First-principles data

* GaN, gallium-site boron complexed with gallium-site calcium (BGa–CaGa), charge -1, Cs symmetry, local vibrational mode: the 2nd highest of 8 found about its light atoms: r²SCAN (remark: the structure may be metastable in r2SCAN) ¹¹B→¹⁰B isotope shift of the harmonic frequency for the defect's B atom 28.5 cm-1
* adsorbate-free Pt(111), surface Pt atom (bonded to 9 Pt, and to C and W of the adsorbate; 0.1 Å above the adsorbate-free surface's top heavy atom) beside the adsorbed product of the step W(CO)6 → W(CO)5* + CO*, adsorbed at a surface density of 0.94 × 10¹⁴ per cm²: r2SCAN ΔSCF on r2SCAN+rVV10 geometries (remark: its lab check passed, but had no case like this; the program warned about the relaxation's electronic state; the product may have lower forms) Pt 4f7/2 binding energy (referenced to the Fermi level, calibrated to one measured line) 71.57 eV, platinum 4f7/2 core-electron binding energy shift (ΔCEBE) from the same level in the substrate 0.51 eV, initial-state Pt 4f7/2 chemical shift referenced to the substrate signal 0.20 eV, Pt 4f7/2 XPS shift due to final-state effects, measured from the substrate's own peak 0.31 eV